DFT results

We ran evGW0 from r2SCAN on monoclinic lanthanum tantalate (P21/c) and found that its evGW0 direct band gap is 5.97 eV.
We ran evGW0 from r2SCAN on RbLi4AsI2 (P4/mmm) and found that its evGW0 direct band gap is 3.78 eV.
We ran evGW0 from r2SCAN on dinitrogen trioxide (P-421m) and found that its evGW0 direct band gap is 7.64 eV.
We ran evGW0 from r2SCAN on KAlSi3CS6 (R3m) and found that its evGW0 direct band gap is 3.61 eV.
We ran evGW0 from r2SCAN on Na2Li8O5 (I4/mmm) and found that its evGW0 direct band gap is 7.90 eV.
When K3BiO (Cm) is calculated with evGW0 from r2SCAN, the evGW0 direct band gap is 1.75 eV.
We ran evGW0 from r2SCAN on rock-salt RbF (Fm-3m) and found that its evGW0 direct band gap is 10.52 eV. In the lab, RbF (Fm-3m) shows a band gap of 10.0 eV (cubic NaCl).
When La6YBiO12 (R-3) is calculated with evGW0 from r2SCAN, the evGW0 direct band gap is 5.23 eV.